First-principles data

We ran LAK on r2SCAN geometries on an O atom (bonded to 1 In and 2 Ga; 3.48 Å from the defect) at an O vacancy (charge 0; the missing O was bonded to 1 In, 1 Ga and 1 Zn; nearest metals Ga at 1.6 Å, In at 1.8 Å, Zn at 1.9 Å, Zn at 3.1 Å and Zn at 3.1 Å) in reduced-density amorphous InGaZnO4 (ρ = 5.53 g cm⁻³) (remark: such values missed their lab check; a learned potential made the glass; includes a lasting rearrangement of the glass) and found that its NQCC C_Q for ¹⁷O is 4.58 MHz.